Calculated properties

formula	symmetry	case	method	remark	result
gallium(III) arsenide (GaAs)	-	Ga-site vacancy paired with an As-on-Ga antisite, charge 0, spin 1/2, about C1 symmetry, nucleus: As with 3 Ga at 2.41 to 2.45 Å, 3.67 Å from the atom with the most spin	DD-PBE0 on HSE06 geometries	probably depends on the cell's size	⁷⁵As nuclear quadrupole coupling constant -44.8 MHz; Voronoi spin population of the atom 0.056 electrons
initially clean ZrN(100) after O-for-N substitution at 1.2 nm⁻²	-	reaction N(surface) + 1/2 O2(g) → O(surface) + 1/2 N2(g), 0.84 nm² cell	r2SCAN+rVV10	not checked against measurements	mean energy of reaction for building up this coverage from zero -1.87 eV
monoclinic hafnia	P21/c	Pb on the Hf site, charge +1, spin 1/2, about C1 symmetry, nucleus: O with 3 Hf at 2.05 to 2.13 Å, 2.66 Å from the atom with the most spin	HSE06	-	Fermi contact hyperfine coupling a_iso of ¹⁷O -3.86 MHz; ¹⁷O anisotropic HFCC A_aniso (A∥ = A_iso + 2A_aniso) -6.37 MHz; Voronoi spin population of the atom 0.035 electrons; site-projected net spin of s character (PAW sphere) 0.001 electrons; p-orbital spin population in the atom's PAW sphere 0.032 electrons
amorphous In-Ga oxide (In:Ga = 2:1)	-	O atom (bonded to 3 In; 3.99 Å from the defect) at an O vacancy holding two H (charge +2; as one H on metal and a hydroxyl; the missing O was bonded to 1 In and 2 Ga; nearest metals Ga at 2.0 Å, Ga at 2.1 Å, In at 2.4 Å, In at 3.0 Å and Ga at 3.7 Å)	r2SCAN	not checked against measurements; a learned potential made the glass; without the cell's charged background, about 0.2 eV higher per unit of positive charge; with the core hole its sign may differ	initial-state ΔBE(O 1s) vs. the O mean in the defect-free film 0.12 eV; O 1s binding energy shift in the initial-state approximation, relative to the same atom without the defect -0.06 eV